| compound | space group | system | method | remark | E_vac − E_VBM [eV] | measured |
|---|---|---|---|---|---|---|
| Ge5Te4S | Imm2 | (010) face, top layer Ge, then Te, from the bulk band edges | r2SCAN+rVV10 | - | 4.35 | - |
| Zn2SiO4 | I-42d | (101) face, top layer half a plane of Zn, then Zn and O, from the bulk band edges | DFT (r2SCAN) | - | 6.78 | - |
| B2AsP | I-42d | (101) surface, ending in half a plane of B over As, from the bulk band edges | hybrid DFT (HSE06) | - | 5.42 | - |
| MoLa2N4 | P21/c | (001) face, top layer LaN, then N, from the bulk band edges | DFT (r2SCAN) | - | 3.54 | - |
| NbNaS2 | P63/mmc | (10-10) face, top layer S, then NaNb, from the bulk band edges | hybrid DFT (HSE06) | - | 4.53 | - |
| BaCuSi2P3 | P21/m | (010) surface, ending in SiP over SiP, from the bulk band edges | hybrid DFT (HSE06) | - | 5.41 | - |
| CuAu-ordered Ga2SbAs | - | (100) face, top layer GaAs, then GaSb, from the bulk band edges | r2SCAN+rVV10 | - | 4.74 | - |
| SrCu2(BO3)2 | I4/mcm | (101) surface, ending in O over Cu, from the bulk band edges | hybrid DFT (HSE06) | - | 6.30 | - |
| CuInGa4Se8 | P-42m | (001) surface, ending in half a plane of Cu over 2 Se, from the bulk band edges | r2SCAN+rVV10 | - | 5.31 | - |
| LiLa4NiO8 | Cmmm | (131) surface, ending in half a plane of O over 2 La, from the bulk band edges | hybrid DFT (HSE06) | - | 6.48 | - |
| SmFe3B4O12 | R32 | (11-23) face, top layer O (out of BO), then half a plane of B, Sm, half a plane of O, O, O, half a plane of Fe, BO, 2 O, half a plane of O and Fe, from the bulk band edges | r2SCAN+U | 4f levels left out | 6.96 | - |
| Zr7Sr2O16 | R-3 | (0001) face, top layer 3 O, then 3 Zr, from the bulk band edges | DFT (r2SCAN) | - | 6.82 | - |
| Mn3Co2O8 | Pmn21 | (110) face, top layer O, then Mn (out of MnO), O (out of MnO2), MnO (out of MnO2), O (out of MnO), O and MnO, from the bulk band edges | hybrid DFT (HSE06) | - | 7.04 | - |
| LiSbS2 | R-3 | (10-11) surface, ending in Sb over S, from the bulk band edges | hybrid DFT (HSE06) | - | 5.67 | - |
| Y2MnO8As | I-4m2 | (310) face, top layer O, then O, O, YMn and O, from the bulk band edges | hybrid DFT (HSE06) | - | 8.13 | - |
| ZnMgS2 | P-4m2 | (100) face, top layer ZnS, then MgS, from the bulk band edges | hybrid DFT (HSE06) | - | 7.29 | - |
| Sc2O2S | P63/mmc | (10-10) face, top layer half a plane of S, then ScO, from the bulk band edges | hybrid DFT (HSE06) | - | 6.42 | - |
| Bi3GaS6 | Cmc21 | (110) surface, ending in S over Bi, from the bulk band edges | r2SCAN+rVV10 | - | 6.10 | - |
| MgPdF6 | R-3 | (01-12) surface, ending in F over 2 F, from the bulk band edges | hybrid DFT (HSE06) | - | 11.08 | - |
| Cu3Mo2O9 | Pnma | (001) surface, ending in O over O and Mo, from the bulk band edges | hybrid DFT (HSE06) | - | 9.29 | - |
| AlGaAg2Te4 | I-4 | (101) face, top layer Ag, then Te, Ag, Te and Ga, from the bulk band edges | r2SCAN+rVV10 | - | 5.13 | - |
| Y2Si2O7 | P21/m | (12-1) face, top layer 2 O, then 2 O and O, from the bulk band edges | hybrid DFT (HSE06) | - | 8.89 | - |
| SrGe2B2O8 | Pnma | (001) surface, ending in SrO3 over 2 B, from the bulk band edges | DFT (r2SCAN) | - | 7.22 | - |
| Zn3Se2S | Cc | (010) face, top layer Zn2Se2, then Zn2SeS, from the bulk band edges | hybrid DFT (HSE06) | - | 6.38 | - |
| Bi4P6Se18 | P-1 | (001) face, top layer Se, then Se and 3 Se, from the bulk band edges | r2SCAN+rVV10 | - | 5.85 | - |
| Zn2CdMgSe4 | I-42m | (110) face, top layer MgCdSe2, then Zn2Se2, from the bulk band edges | r2SCAN+rVV10 | - | 5.96 | - |
| Ba3BPS7 | Pnma | (001) face, top layer 2 S, then P, from the bulk band edges | r2SCAN+rVV10 | - | 5.82 | - |
| K2Mn3S4 | P2/c | (001) surface, ending in half a plane of K over Mn, from the bulk band edges | hybrid DFT (HSE06) | - | 5.80 | - |
| Nb2SiSe4 | P21/c | (001) face, top layer 2 Se, then Nb2Si, from the bulk band edges | hybrid DFT (HSE06) | - | 4.87 | - |
| natrochalcite-type Mo2Co2NaO10H3 | - | (110) face, top layer H, then O, CoH (out of NaCoH) and O, from the bulk band edges | r2SCAN+U | - | 5.37 | - |
| MnPS3 | C2/m | (011) face, top layer half a plane of S, then half a plane of S, MnP, half a plane of S and 2 S, from the bulk band edges | hybrid DFT (HSE06) | - | 6.48 | - |
| SiO2 | C2/c | (11-2) face, top layer O, then O, from the bulk band edges | hybrid DFT (HSE06) | - | 9.51 | SiO2 (amorphous): ionisation energy = 9.4 eV |